formula & case & method & remark & defect-induced increase in the s-electron population of the atom's sphere \\
\hline
non-crystalline InGaZnO4 & In atom (with a share of the trapped electrons; neighbours O at 2.06, 2.20 and 2.25 Å; nearest metal Zn at 2.48 Å; 4.01 Å from the defect) at interstitial H (charge -1; as a hydroxyl; nearest metals Zn at 2.2 Å, Zn at 2.4 Å, In at 2.8 Å, Ga at 2.9 Å and Zn at 3.1 Å) & r2SCAN & a learned potential made the glass; metals trap two of the electrons, and in HSE06 such forms are almost never as stable as charge +1; includes a lasting rearrangement of the glass & 0.19 \\